Relaxed structures from a DFT study of SiMe3Cl adsorbed on bare TaC(100)

They can include metastable forms and reference structures, such as a clean host or a free molecule. Learned potentials proposed many of the starting structures, and made any amorphous part.

A slab (C55ClH9SiTa52), relaxed in vdW-DF2 with the first 52 atoms held:
118
Lattice="11.6168 0 0 0 11.6168 0 0 0 28.6468" pbc="T T F"
C 0 0 5.116
Ta 2.235 0.447 5.116
C 4.468 0.893 5.116
Ta 6.702 1.34 5.116
C 8.936 1.787 5.116
Ta 11.17 2.235 5.116
C 1.787 2.68 5.116
Ta 4.021 3.128 5.116
C 6.255 3.575 5.116
Ta 8.49 4.021 5.116
C 10.723 4.468 5.116
Ta 1.34 4.915 5.116
C 3.575 5.362 5.116
Ta 5.808 5.808 5.116
C 8.043 6.255 5.116
Ta 10.276 6.702 5.116
C 0.893 7.148 5.116
Ta 3.128 7.596 5.116
C 5.362 8.043 5.116
Ta 7.596 8.49 5.116
C 9.83 8.936 5.116
Ta 0.447 9.383 5.116
C 2.68 9.83 5.116
Ta 4.915 10.276 5.116
C 7.148 10.723 5.116
Ta 9.383 11.17 5.116
Ta 0 0 7.394
C 2.235 0.447 7.394
Ta 4.468 0.893 7.394
C 6.702 1.34 7.394
Ta 8.936 1.787 7.394
C 11.17 2.235 7.394
Ta 1.787 2.68 7.394
C 4.021 3.128 7.394
Ta 6.255 3.575 7.394
C 8.49 4.021 7.394
Ta 10.723 4.468 7.394
C 1.34 4.915 7.394
Ta 3.575 5.362 7.394
C 5.808 5.808 7.394
Ta 8.043 6.255 7.394
C 10.276 6.702 7.394
Ta 0.893 7.148 7.394
C 3.128 7.596 7.394
Ta 5.362 8.043 7.394
C 7.596 8.49 7.394
Ta 9.83 8.936 7.394
C 0.447 9.383 7.394
Ta 2.68 9.83 7.394
C 4.915 10.276 7.394
Ta 7.148 10.723 7.394
C 9.383 11.17 7.394
Ta 2.237 0.448 9.598
Ta 6.7 1.343 9.597
Ta 11.17 2.234 9.594
Ta 4.021 3.127 9.596
Ta 8.49 4.022 9.593
Ta 1.341 4.912 9.597
Ta 5.806 5.807 9.597
Ta 10.272 6.72 9.608
Ta 3.127 7.596 9.593
Ta 7.614 8.494 9.608
Ta 0.429 9.378 9.609
Ta 4.915 10.276 9.593
Ta 9.388 11.152 9.612
C 0.003 0.001 9.709
C 4.468 0.893 9.717
C 8.937 1.785 9.714
C 1.787 2.681 9.716
C 6.256 3.575 9.716
C 10.722 4.471 9.717
C 3.574 5.362 9.716
C 8.04 6.255 9.715
C 0.894 7.147 9.715
C 5.364 8.043 9.716
C 9.829 8.936 9.696
C 2.678 9.828 9.717
C 7.148 10.725 9.713
Ta 0.008 0.006 11.807
Ta 4.463 0.894 11.817
Ta 8.937 1.789 11.812
Ta 1.788 2.686 11.816
Ta 6.254 3.571 11.816
Ta 10.722 4.469 11.817
Ta 3.579 5.362 11.816
Ta 8.036 6.249 11.813
Ta 0.9 7.143 11.814
Ta 5.362 8.043 11.816
Ta 9.829 8.937 11.841
Ta 2.681 9.827 11.816
Ta 7.141 10.728 11.81
C 2.234 0.446 11.987
C 6.702 1.341 11.987
C 11.17 2.234 11.987
C 4.021 3.128 11.988
C 8.489 4.021 11.986
C 1.34 4.915 11.986
C 5.808 5.809 11.986
C 10.277 6.697 11.974
C 3.128 7.595 11.986
C 7.59 8.488 11.973
C 0.452 9.384 11.975
C 4.915 10.277 11.987
C 9.382 11.174 11.985
H 11.054 0.345 14.717
Cl 9.854 8.646 14.903
H 8.005 11.577 14.85
H 0.532 10.961 15.69
C 11.203 11.509 15.702
C 8.093 11.207 15.875
H 7.272 10.509 16.059
Si 9.762 10.393 16.163
H 11.291 0.709 16.426
H 7.971 0.445 16.549
C 9.931 9.723 17.914
H 10.883 9.206 18.048
H 9.127 9.023 18.149
H 9.887 10.545 18.635

A slab (C55ClH9SiTa52), relaxed in rev-vdW-DF2 with the first 52 atoms held:
118
Lattice="11.3795 0 0 0 11.3795 0 0 0 28.0616" pbc="T T F"
C 0 0 5.011
Ta 2.189 0.438 5.011
C 4.377 0.875 5.011
Ta 6.565 1.313 5.011
C 8.753 1.751 5.011
Ta 10.942 2.189 5.011
C 1.751 2.626 5.011
Ta 3.939 3.064 5.011
C 6.128 3.502 5.011
Ta 8.316 3.939 5.011
C 10.504 4.377 5.011
Ta 1.313 4.815 5.011
C 3.502 5.253 5.011
Ta 5.69 5.69 5.011
C 7.878 6.128 5.011
Ta 10.066 6.565 5.011
C 0.875 7.002 5.011
Ta 3.064 7.44 5.011
C 5.253 7.878 5.011
Ta 7.44 8.316 5.011
C 9.629 8.753 5.011
Ta 0.438 9.191 5.011
C 2.626 9.629 5.011
Ta 4.815 10.066 5.011
C 7.002 10.504 5.011
Ta 9.191 10.942 5.011
Ta 0 0 7.243
C 2.189 0.438 7.243
Ta 4.377 0.875 7.243
C 6.565 1.313 7.243
Ta 8.753 1.751 7.243
C 10.942 2.189 7.243
Ta 1.751 2.626 7.243
C 3.939 3.064 7.243
Ta 6.128 3.502 7.243
C 8.316 3.939 7.243
Ta 10.504 4.377 7.243
C 1.313 4.815 7.243
Ta 3.502 5.253 7.243
C 5.69 5.69 7.243
Ta 7.878 6.128 7.243
C 10.066 6.565 7.243
Ta 0.875 7.002 7.243
C 3.064 7.44 7.243
Ta 5.253 7.878 7.243
C 7.44 8.316 7.243
Ta 9.629 8.753 7.243
C 0.438 9.191 7.243
Ta 2.626 9.629 7.243
C 4.815 10.066 7.243
Ta 7.002 10.504 7.243
C 9.191 10.942 7.243
Ta 2.188 0.453 9.417
Ta 6.56 1.312 9.409
Ta 10.958 2.197 9.421
Ta 8.31 3.935 9.413
Ta 5.669 5.68 9.417
Ta 10.109 6.576 9.417
Ta 3.028 7.413 9.436
Ta 7.449 8.318 9.402
Ta 0.445 9.155 9.419
Ta 4.817 10.071 9.413
Ta 9.188 10.944 9.408
C 4.373 0.873 9.484
C 8.757 1.751 9.491
C 1.746 2.635 9.468
Ta 3.925 3.069 9.478
C 6.128 3.5 9.485
C 10.507 4.38 9.491
Ta 1.329 4.84 9.45
C 3.502 5.252 9.472
C 7.882 6.128 9.491
C 0.878 6.998 9.503
C 5.248 7.876 9.489
C 9.631 8.755 9.492
C 2.627 9.628 9.494
C 7.003 10.503 9.492
C 0.003 11.372 9.489
Ta 4.393 0.815 11.555
Ta 8.769 1.742 11.563
Ta 1.689 2.608 11.576
Ta 6.194 3.504 11.554
Ta 10.48 4.384 11.562
Ta 3.505 5.308 11.585
Ta 7.878 6.139 11.557
Ta 5.269 7.897 11.555
Ta 9.622 8.757 11.563
Ta 2.626 9.62 11.565
Ta 7.017 10.503 11.562
Ta 11.373 11.361 11.555
C 2.188 0.432 11.729
C 6.567 1.308 11.728
C 10.938 2.187 11.742
C 1.313 4.806 11.708
C 5.699 5.689 11.723
C 10.053 6.563 11.704
C 3.079 7.445 11.722
C 7.443 8.314 11.735
C 0.434 9.205 11.704
C 9.192 10.941 11.738
C 8.315 3.938 11.752
Ta 0.853 7.008 11.756
C 4.818 10.066 11.751
C 3.954 3.049 11.944
Si 3.683 3.225 13.807
H 1.064 2.749 13.85
H 3.221 5.84 13.881
Cl 0.809 7.027 14.197
C 2.004 2.541 14.406
C 3.788 5.032 14.395
H 4.833 5.356 14.498
H 4.961 1.211 14.612
H 2.056 1.456 14.576
H 5.991 2.655 14.632
C 4.968 2.293 14.825
H 1.819 3.041 15.373
H 3.316 5.044 15.392
H 4.754 2.428 15.899

A slab (C55ClH9SiTa52), relaxed in vdW-DF2 with the first 52 atoms held:
118
Lattice="11.6168 0 0 0 11.6168 0 0 0 28.6468" pbc="T T F"
C 0 0 5.116
Ta 2.235 0.447 5.116
C 4.468 0.893 5.116
Ta 6.702 1.34 5.116
C 8.936 1.787 5.116
Ta 11.17 2.235 5.116
C 1.787 2.68 5.116
Ta 4.021 3.128 5.116
C 6.255 3.575 5.116
Ta 8.49 4.021 5.116
C 10.723 4.468 5.116
Ta 1.34 4.915 5.116
C 3.575 5.362 5.116
Ta 5.808 5.808 5.116
C 8.043 6.255 5.116
Ta 10.276 6.702 5.116
C 0.893 7.148 5.116
Ta 3.128 7.596 5.116
C 5.362 8.043 5.116
Ta 7.596 8.49 5.116
C 9.83 8.936 5.116
Ta 0.447 9.383 5.116
C 2.68 9.83 5.116
Ta 4.915 10.276 5.116
C 7.148 10.723 5.116
Ta 9.383 11.17 5.116
Ta 0 0 7.394
C 2.235 0.447 7.394
Ta 4.468 0.893 7.394
C 6.702 1.34 7.394
Ta 8.936 1.787 7.394
C 11.17 2.235 7.394
Ta 1.787 2.68 7.394
C 4.021 3.128 7.394
Ta 6.255 3.575 7.394
C 8.49 4.021 7.394
Ta 10.723 4.468 7.394
C 1.34 4.915 7.394
Ta 3.575 5.362 7.394
C 5.808 5.808 7.394
Ta 8.043 6.255 7.394
C 10.276 6.702 7.394
Ta 0.893 7.148 7.394
C 3.128 7.596 7.394
Ta 5.362 8.043 7.394
C 7.596 8.49 7.394
Ta 9.83 8.936 7.394
C 0.447 9.383 7.394
Ta 2.68 9.83 7.394
C 4.915 10.276 7.394
Ta 7.148 10.723 7.394
C 9.383 11.17 7.394
Ta 4.026 3.117 9.531
Ta 2.249 0.462 9.609
Ta 6.68 1.353 9.611
Ta 11.18 2.245 9.597
Ta 8.473 4.012 9.601
Ta 1.343 4.961 9.634
Ta 5.792 5.79 9.601
Ta 10.336 6.715 9.611
Ta 3.072 7.575 9.616
Ta 7.604 8.492 9.583
Ta 0.458 9.323 9.61
Ta 4.918 10.292 9.603
Ta 9.38 11.177 9.591
C 4.464 0.899 9.71
C 8.938 1.787 9.713
C 1.792 2.692 9.706
C 6.247 3.576 9.715
C 10.717 4.468 9.711
C 3.576 5.351 9.715
C 8.046 6.258 9.71
C 0.897 7.142 9.721
C 5.357 8.043 9.708
C 9.831 8.94 9.713
C 2.683 9.829 9.715
C 7.149 10.726 9.713
C 0.007 11.61 9.71
Ta 4.478 0.852 11.829
Ta 8.949 1.776 11.815
Ta 1.739 2.67 11.819
Ta 6.298 3.584 11.83
Ta 10.691 4.465 11.811
Ta 3.588 5.395 11.824
Ta 8.036 6.273 11.802
Ta 5.372 8.06 11.802
Ta 9.824 8.945 11.812
Ta 2.678 9.819 11.813
Ta 7.164 10.726 11.811
Ta 0.002 11.603 11.802
C 1.342 4.904 11.934
C 0.446 9.393 11.95
C 2.234 0.446 11.974
C 6.701 1.342 11.974
C 11.185 2.239 11.988
C 8.47 4.019 11.997
C 5.81 5.811 11.964
C 10.267 6.697 11.951
C 3.149 7.58 11.964
C 7.595 8.489 11.978
C 4.911 10.294 11.991
C 9.384 11.171 11.98
Ta 0.876 7.133 12.057
C 4.02 3.144 12.558
Si 3.891 3.071 14.469
Cl 0.905 7.115 14.522
H 1.462 2.268 14.65
H 4.266 0.568 14.777
H 1.583 4.024 14.911
H 5.78 1.461 14.994
H 4.252 5.509 15.041
C 2.08 3.066 15.083
H 5.788 4.637 15.081
C 4.703 1.492 15.177
C 4.723 4.559 15.319
H 2.084 2.888 16.165
H 4.547 1.462 16.261
H 4.629 4.458 16.406
